Calculated properties

| Compound | System | Method | Energy relative to the unstrained structure [meV atom⁻¹] | Mean in-plane stress (negative in compression) [GPa] |
|---|---|---|---|---|
| A7 elemental antimony | +1% isotropic strain within the (0001) plane | vdW-DF-cx | 1.783 | 0.942 |